Calculated properties

otherwise H-covered Si(001)-2×1, reaction AsH3(g) → AsH2* + H* (dissociative adsorption; AsH2 goes to the Si atom and H to the Ge atom) at the two atoms of one dimer (bare Si and bare Ge), 2.36 nm² cell / transition-state theory on RPBE//r2SCAN+rVV10 (remark: r2SCAN+rVV10 missed its lab check on barriers) / lg(k/s⁻¹), adsorbed state → TS, at 800 °C: 10.1
otherwise H-covered Si(001)-2×1 with rebonded SB steps, reaction SiHCl3(g) → SiCl3* + H* (dissociative adsorption) at the two atoms of the upper terrace's last dimer (bare Si and bare Si), 4.73 nm² cell / transition-state theory on HSE06-D3(BJ)//r2SCAN+rVV10 (remark: r2SCAN+rVV10 missed its lab check on barriers) / lg(k/s⁻¹), adsorbed state → TS, at 800 °C: 9.9 / lg(k/s⁻¹), adsorbed state → TS, at 1000 °C: 10.2
amorphous SiO2 terminated with free OH groups at 1.4 per nm², etch step (*O)2SiF2 + HF(g) + HF(g) → (*O)SiF3 + *OH + HF(g) (HF breaking the Si-O back bond, with a second HF as the proton's relay; once the site has reacted with 1 HF), at the Si that starts bonded to F at 1.58, F at 1.58, O at 1.59 and O at 1.60 Å, whose 1.60 Å bond breaks, 1.45 nm² cell / transition-state theory on r2SCAN+rVV10 (remark: this method missed its lab check on barriers; a lower adsorbed state, with the proton already passed, may exist; one patch of a glass that a learned potential made; one site of one small amorphous model; the surface is metastable, as it has a lower form) / log₁₀[k(25 °C)/s⁻¹] for reaction from the adsorbed complex: 3.4 / log₁₀[k(250 °C)/s⁻¹] for reaction from the adsorbed complex: 6.9 / log₁₀[k(600 °C)/s⁻¹] for reaction from the adsorbed complex: 8.7